1. non-crystalline GeS2, one CO2 molecule, one amorphous cell, at the diffusion path's bottleneck, nearest atom 2.52 Å from its center in the gas-free matrix, minimum penetrant–matrix distance O–S 2.88 Å: transition-state theory on r2SCAN+rVV10 (remark: not checked against measurements; a learned potential made the glass; the barrier is only a lower bound for its path; uncertain by an order of magnitude or more; a real film may be far more permeable) log10 of the permeability in mol/(m s Pa) (that cell's, dilute gas, 200 °C) -19.8, log10 of the permeability in mol/(m s Pa) (that cell's, dilute gas, 400 °C) -18.4
2. non-crystalline GeSe2, one NH3 molecule: transition-state theory on PBE0-D3(BJ) on r2SCAN+rVV10 geometries (remark: not checked against measurements; a learned potential made the glass; uncertain by an order of magnitude or more; a real film may be far more permeable; in some cells a lower path may be missing, or the top is approximate, as no saddle converged, or one of the path's saddles is unconfirmed, so the barrier may be too low) log10 of the permeability in mol/(m s Pa) (dilute gas, 200 °C, median over 5 cells) -18.0, log10 of the permeability in mol/(m s Pa) (dilute gas, 400 °C, median over 5 cells) -17.2
3. non-crystalline CaMgSi2O6, one N2 molecule: transition-state theory on rev-vdW-DF2 on r2SCAN+rVV10 geometries (remark: not checked against measurements; a learned potential made the glass; uncertain by an order of magnitude or more; a real film may be far more permeable; in some cells a lower path may be missing) log10 of the permeability in mol/(m s Pa) (dilute gas, 25 °C, median over 5 cells) -52.0, log10 of the permeability in mol/(m s Pa) (dilute gas, 200 °C, median over 5 cells) -38.5, log10 of the permeability in mol/(m s Pa) (dilute gas, 400 °C, median over 5 cells) -31.5, log10 of the permeability in mol/(m s Pa) (dilute gas, 900 °C, median over 5 cells) -24.4
4. amorphous MgSiO3, one Ar atom, at one cell's bottleneck, in a ring of 5 Mg, 2 Si and 7 O atoms, centred 1.27 Å from the nearest atom of the undisturbed glass, closest contact Ar to O 2.48 Å: transition-state theory on r2SCAN+rVV10 (remark: not checked against measurements; a learned potential made the glass; bonds of the glass change; uncertain by an order of magnitude or more; a real film may be far more permeable) log10 of the permeability in mol/(m s Pa) (that cell's, dilute gas, 25 °C) -60.9, log10 of the permeability in mol/(m s Pa) (that cell's, dilute gas, 200 °C) -43.7, log10 of the permeability in mol/(m s Pa) (that cell's, dilute gas, 400 °C) -34.9, log10 of the permeability in mol/(m s Pa) (that cell's, dilute gas, 900 °C) -26.1
5. non-crystalline Ga2O3, one Ar atom, at one cell's bottleneck, in a ring of 5 Ga and 5 O atoms, centred 1.12 Å from the nearest atom of the undisturbed glass, closest contact Ar to O 2.57 Å: transition-state theory on r2SCAN+rVV10 (remark: not checked against measurements; a learned potential made the glass; bonds of the glass change; a lower path may be missing; uncertain by an order of magnitude or more; a real film may be far more permeable) log10 of the permeability in mol/(m s Pa) (that cell's, dilute gas, 25 °C) -83.4, log10 of the permeability in mol/(m s Pa) (that cell's, dilute gas, 200 °C) -57.9, log10 of the permeability in mol/(m s Pa) (that cell's, dilute gas, 400 °C) -44.9
6. regular-density glassy SiO2 (structure created by bond switching), one HF molecule: transition-state theory on rev-vdW-DF2 on r2SCAN+rVV10 geometries (remark: not checked against measurements; the glass is a bond-switching model; may hold only below about 10^3 Pa; uncertain by an order of magnitude or more; a real film may be far more permeable) log10 of the permeability in mol/(m s Pa) (dilute gas, 25 °C, median over 5 cells) -16.9
7. non-crystalline Al2SiO5, one Ne atom: transition-state theory on r2SCAN+rVV10 (remark: not checked against measurements; a learned potential made the glass; uncertain by an order of magnitude or more; a real film may be far more permeable) log10 of the permeability in mol/(m s Pa) (dilute gas, 25 °C, median over 5 cells) -41.6, log10 of the permeability in mol/(m s Pa) (dilute gas, 200 °C, median over 5 cells) -31.4, log10 of the permeability in mol/(m s Pa) (dilute gas, 400 °C, median over 5 cells) -26.2, log10 of the permeability in mol/(m s Pa) (dilute gas, 900 °C, median over 5 cells) -21.0
8. non-crystalline As2Se3, one NO molecule, one amorphous cell, at the diffusion path's bottleneck, nearest atom 1.96 Å from its center in the gas-free matrix, minimum penetrant–matrix distance N–Se 2.66 Å: transition-state theory on r2SCAN+rVV10 (remark: not checked against measurements; a learned potential made the glass; the search can miss sites where the gas takes an electron or reacts; uncertain by an order of magnitude or more; a real film may be far more permeable) log10 of the permeability in mol/(m s Pa) (that cell's, dilute gas, 25 °C) -22.7, log10 of the permeability in mol/(m s Pa) (that cell's, dilute gas, 200 °C) -20.0, log10 of the permeability in mol/(m s Pa) (that cell's, dilute gas, 400 °C) -18.6
9. non-crystalline Ta2O5, one Kr atom, at one cell's bottleneck, in a ring of 6 Ta and 6 O atoms, centred 1.97 Å from the nearest atom of the undisturbed glass, closest contact Kr to O 2.75 Å: transition-state theory on r2SCAN+rVV10 (remark: not checked against measurements; a learned potential made the glass; bonds of the glass change; uncertain by an order of magnitude or more; a real film may be far more permeable) log10 of the permeability in mol/(m s Pa) (that cell's, dilute gas, 25 °C) -50.5, log10 of the permeability in mol/(m s Pa) (that cell's, dilute gas, 200 °C) -37.2, log10 of the permeability in mol/(m s Pa) (that cell's, dilute gas, 400 °C) -30.5
10. amorphous SnO2, one Ar atom, at one cell's bottleneck, in a ring of 5 Sn and 5 O atoms, centred 1.59 Å from the nearest atom of the undisturbed glass, closest contact Ar to O 2.43 Å: transition-state theory on r2SCAN+rVV10 (remark: not checked against measurements; a learned potential made the glass; bonds of the glass change; a lower path may be missing; uncertain by an order of magnitude or more; a real film may be far more permeable) log10 of the permeability in mol/(m s Pa) (that cell's, dilute gas, 25 °C) -100.7, log10 of the permeability in mol/(m s Pa) (that cell's, dilute gas, 200 °C) -68.8, log10 of the permeability in mol/(m s Pa) (that cell's, dilute gas, 400 °C) -52.6
11. amorphous La2Si2O7, one Ne atom: transition-state theory on r2SCAN+rVV10 (remark: not checked against measurements; a learned potential made the glass; uncertain by an order of magnitude or more; a real film may be far more permeable; in some cells the energy may include a settling of the glass, or the top is approximate, as no saddle converged, or the gas only turns or shifts at the saddle) log10 of the permeability in mol/(m s Pa) (dilute gas, 25 °C, median over 5 cells) -37.5, log10 of the permeability in mol/(m s Pa) (dilute gas, 200 °C, median over 5 cells) -28.7, log10 of the permeability in mol/(m s Pa) (dilute gas, 400 °C, median over 5 cells) -24.2, log10 of the permeability in mol/(m s Pa) (dilute gas, 900 °C, median over 5 cells) -19.8
12. non-crystalline GeSe, one H2 molecule, at one cell's bottleneck, in a ring of 9 Ge and 4 Se atoms, centred 1.89 Å from the nearest atom of the undisturbed glass, closest contact H to Ge 2.56 Å: transition-state theory on r2SCAN+rVV10 (remark: not checked against measurements; a learned potential made the glass; a lower path may be missing; uncertain by an order of magnitude or more; a real film may be far more permeable) log10 of the permeability in mol/(m s Pa) (that cell's, dilute gas, 25 °C) -27.8, log10 of the permeability in mol/(m s Pa) (that cell's, dilute gas, 200 °C) -22.2, log10 of the permeability in mol/(m s Pa) (that cell's, dilute gas, 400 °C) -19.3
13. amorphous HfAl2O5, one H2 molecule: transition-state theory on rev-vdW-DF2 on r2SCAN+rVV10 geometries (remark: not checked against measurements; a learned potential made the glass; for the intact gas, which may also react with the glass; may be too low, as a cell with no path isn't counted; uncertain by an order of magnitude or more; a real film may be far more permeable; in some cells one of the path's saddles is unconfirmed, so the barrier may be too low) log10 of the permeability in mol/(m s Pa) (dilute gas, 25 °C, median over 4 cells) -45.7, log10 of the permeability in mol/(m s Pa) (dilute gas, 200 °C, median over 4 cells) -33.9, log10 of the permeability in mol/(m s Pa) (dilute gas, 400 °C, median over 4 cells) -27.8
14. non-crystalline TiO2, one N2 molecule, at one cell's bottleneck, in a ring of 7 Ti and 7 O atoms, centred 0.75 Å from the nearest atom of the undisturbed glass, closest contact N to O 2.07 Å: transition-state theory on r2SCAN+rVV10 (remark: not checked against measurements; a learned potential made the glass; bonds of the glass change; a lower path may be missing; uncertain by an order of magnitude or more; a real film may be far more permeable) log10 of the permeability in mol/(m s Pa) (that cell's, dilute gas, 25 °C) -84.5, log10 of the permeability in mol/(m s Pa) (that cell's, dilute gas, 200 °C) -59.1, log10 of the permeability in mol/(m s Pa) (that cell's, dilute gas, 400 °C) -46.1